Ag2CdGeTeS3 (P1) / HSE06 / density: 5.108 g/cm³ / mean distance to the nearest neighbour: 2.399 Å / lattice constant a: 5.939 Å / lattice constant b: 6.040 Å / lattice constant c: 6.986 Å / mean distance from Te to its 4 nearest neighbours: 2.733 Å
BaSrB2F10 (Imm2) / HSE06 / density: 3.862 g/cm³ / mean distance to the nearest neighbour: 1.721 Å / lattice constant a: 4.792 Å / lattice constant b: 10.42 Å / lattice constant c: 7.517 Å / mean distance from Ba to its 13 nearest neighbours: 2.908 Å
Nb2TiSi3Ge3 (C2) / r2SCAN / density: 6.508 g/cm³ / mean distance to the nearest neighbour: 2.612 Å / lattice constant a: 4.854 Å / lattice constant b: 8.434 Å / lattice constant c: 6.679 Å / β of the conventional cell: 90.14 °
PdNi11Ta2Ca2 (I4/mmm) / r2SCAN / density: 9.409 g/cm³ / mean distance to the nearest neighbour: 2.568 Å / lattice constant a: 5.335 Å / lattice constant c: 14.81 Å / mean distance from Pd to its 12 nearest neighbours: 2.620 Å / mean distance from Ni to its 12 nearest neighbours: 2.655 Å
CrMoFe (Cmmm) / PBEsol / density: 9.042 g/cm³ / mean distance to the nearest neighbour: 2.513 Å / lattice constant a: 4.047 Å / lattice constant b: 12.36 Å / lattice constant c: 2.993 Å / mean distance from Cr to its 8 nearest neighbours: 2.541 Å
Co2Mn3Te6 (R-3) / PBEsol / density: 7.989 g/cm³ / mean distance to the nearest neighbour: 2.600 Å / lattice constant a: 6.688 Å / lattice constant c: 16.87 Å / mean distance from Co to its 7 nearest neighbours: 2.621 Å / mean distance from Mn to its 7 nearest neighbours: 2.702 Å
In4ZrHf2 (P4/mbm) / r2SCAN / density: 9.235 g/cm³ / mean distance to the nearest neighbour: 3.043 Å / lattice constant a: 10.21 Å / lattice constant c: 3.129 Å / mean distance from Hf to its 10 nearest neighbours: 3.092 Å / mean distance from Zr to its 10 nearest neighbours: 3.132 Å
Cu10MoV (C2/m) / r2SCAN (remark: doubtful) / density: 8.778 g/cm³ / mean distance to the nearest neighbour: 2.524 Å / lattice constant a: 7.577 Å / lattice constant b: 7.291 Å / lattice constant c: 5.684 Å / β of the conventional cell: 109.5 °
ZnCdMg3S3Se2 (Cm) / HSE06 / density: 3.494 g/cm³ / mean distance to the nearest neighbour: 2.451 Å / lattice constant a: 13.56 Å / lattice constant b: 4.073 Å / lattice constant c: 9.996 Å / β of the conventional cell: 119.6 °
LuHOS (P2_1/m) / r2SCAN / density: 6.353 g/cm³ / mean distance to the nearest neighbour: 1.726 Å / lattice constant a: 5.351 Å / lattice constant b: 3.834 Å / lattice constant c: 6.223 Å / β of the conventional cell: 113.5 °
Bi7Sb (R3m) / r2SCAN / density: 9.063 g/cm³ / mean distance to the nearest neighbour: 3.031 Å / lattice constant a: 9.015 Å / lattice constant c: 12.38 Å / mean distance from Bi to its 6 nearest neighbours: 3.341 Å / mean distance from Sb to its 6 nearest neighbours: 3.342 Å
Ga2SeS (Cm) / r2SCAN+D3(BJ) / density: 4.511 g/cm³ / mean distance to the nearest neighbour: 2.361 Å / lattice constant a: 15.96 Å / lattice constant b: 3.670 Å / lattice constant c: 6.342 Å / β of the conventional cell: 96.88 °